First-principles data

| formula | symmetry | case | theory | calculated max. energy gap near E_F [eV] | calculated E_LUMO − E_HOMO [eV] | cell spin magnetic moment [Bohr magnetons] | largest single-site spin moment (m_max) [Bohr magnetons] |
|---|---|---|---|---|---|---|---|
| CaMgSc4O8 | R3m | neutral vacancy on the Sc sublattice (6-fold site), simulation box of 28 atoms | r2SCANh | 2.918 | 1.357 | 3 | 0.783 |